DFT results

RPBE ΔSCF on r²SCAN+rVV10 geometries predicts that a surface Mo atom (bonded to H and 10 Mo; level with the adsorbate-free surface's top heavy atom; one of 3 alike) beside the adsorbed product of the step aniline → NHPh* + H* (aniline dissociates at a bond to H) on bare Mo(110) (coverage 0.89 per nm²) (remark: its lab check passed, but had no case like this; the product may have lower forms) has a core-level Mo 3d5/2 binding energy (from the Fermi level, calibrated to one measured line) of 227.72 eV and a core-level Mo 3d5/2 binding-energy shift (relative to the substrate's own line) of -0.18 eV.